Simulation summary

At the PBEsol + Landauer transport level, the sigma-3 [1-10] tilt boundary joining the (11-1) plane of one bcc W grain to the (-1-15) plane of the other (remark: the same calculation in r2SCAN missed its lab check) shows a specific resistance of 1.13 fΩ m², a mean electron reflection probability (incident from the (11-1) grain) of 50.8 %, a mean electron reflection probability (incident from the (-1-15) grain) of 52.2 % and a Landauer conductance per area of 0.4564 ×10¹⁵ S/m².

At the r2SCAN level, Mo in an interstitial position (Mo_i) in α-aluminum(III) oxide (R-3c) (remark: the guest may have taken a host atom's site) shows a distance from the Mo atom to its nearest neighbour, O (charge +5) of 1.83 Å, a distance from the Mo atom to its nearest neighbour, O (charge +4) of 1.88 Å and a distance from the Mo atom to its nearest neighbour, O (charge +3) of 2.00 Å.

According to one-shot HSE06 on r2SCAN+rVV10 orbitals and geometries, a freestanding ZrO2 membrane with (101) faces and 5 cation layers, derived from the tetragonal P42/nmc polymorph (Miller indices referred to a 3.6 × 3.6 × 5.2 Å cell, 1 HCl adsorbed per 45 Å² surface cell on each side) (remark: not checked against measurements; sensitive to the arrangement of H; the k-mesh can miss a band edge) has an electron affinity (from the bulk band edge, mean of both faces) of 3.06 eV.

According to transition-state theory on rev-vdW-DF2//r2SCAN+rVV10, the ligand transfer F* + GeCl4 → Cl* + GeFCl3, which hands Cl to a top In atom (originally bonded to 6 F) on InF3 (01-12) surface (in-plane supercell area: 1.17 nm2) (remark: r2SCAN+rVV10 missed its lab check on barriers) has a log10 of the rate of crossing the barrier in s⁻¹ (from the gas at 1 Torr, per free site, 150 °C) of 1.6, a log10 of the rate of crossing the barrier in s⁻¹ (from the gas at 1 Torr, per free site, 250 °C) of 1.5, a log10 of the rate of crossing the barrier in s⁻¹ (from the gas at 1 Torr, per free site, 350 °C) of 1.5, a log10 of the rate constant of crossing the barrier in s⁻¹ (from the adsorbed state, 150 °C) of 10.4, a log10 of the rate constant of crossing the barrier in s⁻¹ (from the adsorbed state, 250 °C) of 10.9 and a log10 of the rate constant of crossing the barrier in s⁻¹ (from the adsorbed state, 350 °C) of 11.2.

At the LDA level, a 4-layer stack of BN in Ab Ca Ac Ca stacking (stacking notation starts at the bottom, capitals mark anions) (remark: not checked against measurements) shows a spacing between the facing atomic planes of layers 1 and 2 (from the bottom) of 3.223 Å, a spacing between the facing atomic planes of layers 2 and 3 (from the bottom) of 3.247 Å and a spacing between the facing atomic planes of layers 3 and 4 (from the bottom) of 3.247 Å.

According to transition-state theory on ωB97M-V//r2SCAN+rVV10, the reaction O-H* + Hf(NMe2)4 → O-Hf(NMe2)3* + HNMe2 (Hf(NMe2)4 = tetrakis(dimethylamido)hafnium) at a full inhibitor layer of methanesulfonic acid (bound by MeSO3H + OH* → CH3SO3* + H2O; 4.2 per nm²) on amorphous HfO2 surface with an OH density of 6.7 nm⁻² (lateral cell area 1.19 nm², under 10 Pa of gas) (remark: not checked against measurements; a surface atom is drawn up, over an unknown barrier; from a constrained structure, not a true saddle; one patch of a glass that a learned potential made; other bonds change too; the top may be a constrained point on the way into the layer; with estimated vibrations) has a log10 of the reverse rate constant in s⁻¹ (250 °C) of -3.4.

According to r2SCAN+rVV10, a pair of identically oriented InSe monolayers undergoing interlayer slip from AbbA BccB to AbbA CaaC stacking (under +4% biaxial strain, stacking listed bottom to top, anions in uppercase) (remark: not checked against measurements) has an energy of a shear domain wall (Frenkel-Kontorova model) of 0.706 eV/nm, an energy of a tensile domain wall (Frenkel-Kontorova model) of 1.128 eV/nm and a width of a tensile domain wall (Frenkel-Kontorova model) of 4.94 nm.

At the rev-vdW-DF2 level, an adlayer of atomic I on Al-terminated γ-TiAl(110) (periodic surface cell of 1.37 square nanometres) (remark: the surface itself rearranges; at best metastable in rev-vdW-DF2; lies above a mixture of thinner and denser layers in rev-vdW-DF2) shows a work function (5.8 per nm²) of 4.91 eV and a mean Bader charge per adsorbate (5.8 per nm²) of -0.68 e.